{"formula": "fluorinated monoclinic HfO2(001), with 7.6 bridging F per nm²", "case": "C atom (bonded to 3 H and N; one of 4 alike) of intact adsorbed SiMe2(NMe2)2, coverage 0.95 per nm²", "xc": "r2SCAN+rVV10", "remark": "one of several forms of this termination; the surface is metastable, as it has a lower form", "smallest bonded C–H distance [angstrom]": 1.09, "largest bonded C–H distance [angstrom]": 1.10, "r(C-N) [angstrom]": 1.45, "vertical offset Δz from the highest non-H atom of the pre-adsorption surface [angstrom]": 2.7}
{"formula": "bare TiN(100)", "case": "C atom (in C4H10Ga; bonded to 2 H, C and Ga; one of 2 alike) of the adsorbed product of the step GaEt3 → GaEt2* + Et*, coverage 0.86 per nm²", "xc": "r2SCAN+rVV10", "remark": "the product may have lower forms", "smallest bonded C–H distance [angstrom]": 1.09, "largest bonded C–H distance [angstrom]": 1.11, "interatomic distance between bonded C atoms [angstrom]": 1.53, "r(C-Ga) [angstrom]": 2.02, "vertical offset Δz from the highest non-H atom of the pre-adsorption surface [angstrom]": 2.9}
{"formula": "uncovered (111) face of iridium", "case": "C atom (bonded to 3 H and B, and to Ir of the surface; one of 3 alike) of intact adsorbed BMe3, coverage 0.98 per nm²", "xc": "r2SCAN+rVV10", "remark": "at best metastable, as a reacted form is lower", "smallest bonded C–H distance [angstrom]": 1.09, "largest bonded C–H distance [angstrom]": 1.17, "r(C-B) [angstrom]": 1.61, "interatomic distance of the C-Ir bond (adsorbate to substrate) [angstrom]": 2.37, "vertical offset Δz from the highest non-H atom of the pre-adsorption surface [angstrom]": 2.5}
{"formula": "bare Mo(110)", "case": "C atom (bonded to 2 H, N and C) of intact adsorbed (3-aminopropyl)triethoxysilane, coverage 0.65 per nm²", "xc": "r2SCAN+rVV10", "smallest bonded C–H distance [angstrom]": 1.09, "largest bonded C–H distance [angstrom]": 1.11, "r(C-N) [angstrom]": 1.48, "interatomic distance between bonded C atoms [angstrom]": 1.52, "vertical offset Δz from the highest non-H atom of the pre-adsorption surface [angstrom]": 3.0}
{"formula": "uncovered (0001) face of cobalt", "case": "C atom (bonded to 3 H and C; 3.8 Å above the adsorbate-free surface's top heavy atom) of intact adsorbed AlEt3, coverage 1.19 per nm²", "xc": "r2SCAN+rVV10", "remark": "partly dissociated, with a bond stretched by over 18%; at best metastable, as a reacted form is lower", "smallest bonded C–H distance [angstrom]": 1.09, "largest bonded C–H distance [angstrom]": 1.10, "interatomic distance between bonded C atoms [angstrom]": 1.53}